PBEsol at r2SCAN's lattice run on wurtzite GaN, B substitutional on Ga, q = 0, C3v finished: mean B–N distance (defect B to 4 N neighbours) = 1.662 Å
RPBE at r2SCAN's lattice run on wurtzite AlN in P6₃mc, #186, B substitutional on Al, q = 0, C3v finished: mean B–N distance (defect B to 4 N neighbours) = 1.669 Å